DFT results

Within PBEsol, NaDyO2 [No. 166] (remark: doubtful: the average over energy may be far from the value at the Fermi level itself, and can even change the other way) is found to have a DOS within ~0.2 eV of E_F of 1.217 states/eV per atom.
Within PBEsol, Co2HfSi2 [No. 139] (+1% [110] uniaxial strain) is found to have a DOS within ~0.2 eV of E_F of 0.531 states/eV per atom, a strain energy per atom of 1.329 meV atom⁻¹ and a longitudinal stress in uniaxial tension (+) or compression (−) of 2.965 GPa.
Cu8AgAu [No. 10] was studied in HSE06, where its DOS within ~0.2 eV of E_F equals 0.223 states/eV per atom.
Within r2SCAN, TiMoRuCo3 [R3m] is found to have a DOS within ~0.2 eV of E_F of 1.492 states/eV per atom.
GaB4P5 [No. 160] (-1.5% biaxial (0001) strain at constant perpendicular cell length) was studied in PBEsol, where its DOS within ~0.2 eV of E_F equals 0.121 states/eV per atom, its strain energy per atom equals 6.583 meV atom⁻¹ and its mean in-plane stress σ_∥ (positive = tensile) equals -5.592 GPa.
Within HSE12s, VMo5N3 [No. 156] is found to have a DOS within ~0.2 eV of E_F of 0.405 states/eV per atom.
Within HISS, HfTi2Ga4 [No. 71] (at p = 4 GPa) is found to have a DOS within ~0.2 eV of E_F of 0.314 states/eV per atom.
A15 Cr3Ru was studied in SCAN (remark: doubtful: the average over energy may be far from the value at the Fermi level itself, and can even change the other way), where its DOS within ~0.2 eV of E_F equals 1.221 states/eV per atom.
Within r2SCAN, PtNi7 [No. 187] (fixed CoNi7 cell) is found to have a DOS within ~0.2 eV of E_F of 1.476 states/eV per atom, a spin polarisation in the vicinity of the Fermi level of -80.01 %, a highest spin magnetic moment among all atomic sites of 0.775 μ_B and an orbital contribution to the magnetic moment of the most magnetic element of 0.043 μ_B.
ordered Ta0.5Nb0.5Au4 [No. 83] was studied in HSE06, where its DOS within ~0.2 eV of E_F equals 0.573 states/eV per atom.
CdOsBr6 [No. 148] was studied in vdW-DF-cx, where its DOS within ~0.2 eV of E_F equals 0.843 states/eV per atom.
manganese distannide (MnSn2) [No. 140] (+2.4% [001] uniaxial strain) was studied in WC, where its DOS within ~0.2 eV of E_F equals 0.568 states/eV per atom, its spin polarisation in the vicinity of the Fermi level equals -32.63 %, its highest spin magnetic moment among all atomic sites equals 2.181 μ_B, its MAE (positive for easy axis) equals -0.136 meV atom⁻¹, its magnetocrystalline anisotropy energy density (positive for an easy axis) equals -1.142 MJ/m³ and its orbital contribution to the magnetic moment of the most magnetic element equals 0.047 μ_B. In experiments on unstrained MnSn2 (CuAl2 (C16) type, I4/mcm), the ordered moment is 2.36 μB (for Mn, 77 K, neutron diffraction).
BaSr2Li4 [No. 71] was studied in PBEsol, where its DOS within ~0.2 eV of E_F equals 0.807 states/eV per atom.
Hf6CoGa2 [P-62m] (at 4 GPa) was studied in rSCAN, where its DOS within ~0.2 eV of E_F equals 0.993 states/eV per atom.
hexagonal molybdenum phosphide was studied in r2SCAN+D3(BJ)-ATM, where its DOS within ~0.2 eV of E_F equals 0.368 states/eV per atom and its mean Fermi velocity ⟨v_F⟩ equals 6.458 10⁵ m/s.
Mn2Ti2CSi2 [I4/mmm] (on the lattice of Mn2Zr2CSi2) was studied in r2SCAN, where its DOS within ~0.2 eV of E_F equals 0.440 states/eV per atom, its spin polarisation in the vicinity of the Fermi level equals 27.08 % and its highest spin magnetic moment among all atomic sites equals 2.713 μ_B.
NbV2Sn6 [C222] was studied in r2SCAN, where its DOS within ~0.2 eV of E_F equals 0.275 states/eV per atom, its spin polarisation in the vicinity of the Fermi level equals -61.39 % and its highest spin magnetic moment among all atomic sites equals 1.757 μ_B.
ScW5 [No. 12] was studied in HISS, where its DOS within ~0.2 eV of E_F equals 0.530 states/eV per atom.
Pd7Sb [No. 225] was studied in r2SCAN, where its DOS within ~0.2 eV of E_F equals 1.152 states/eV per atom.
Within r2SCAN, FeCoPCl [Pmm2] (on the lattice of FeCoPBr) is found to have a DOS within ~0.2 eV of E_F of 0.654 states/eV per atom and a mean Fermi velocity ⟨v_F⟩ of 2.269 10⁵ m/s.
Within PBEsol, ordered ScNbFeSi0.5Ge1.5 [No. 8] (under biaxial strain of -1.5% in the (100) plane) is found to have a DOS within ~0.2 eV of E_F of 0.693 states/eV per atom, a strain energy per atom of 6.007 meV atom⁻¹ and a mean in-plane stress σ_∥ (positive = tensile) of -4.237 GPa.
Tm2PdPtSb2 [No. 115] was studied in r2SCAN (remark: doubtful: the average over energy may be far from the value at the Fermi level itself, and can even change the other way), where its DOS within ~0.2 eV of E_F equals 1.081 states/eV per atom.
Within vdW-DF2, AlGeSb [P-3m1] (on the lattice of GaGeSb) is found to have a DOS within ~0.2 eV of E_F of 0.123 states/eV per atom.
Within LDA, mercury sulfide (HgS) [No. 221] (fixed PbS cell) is found to have a DOS within ~0.2 eV of E_F of 1.206 states/eV per atom and a mean Fermi velocity ⟨v_F⟩ of 3.842 10⁵ m/s.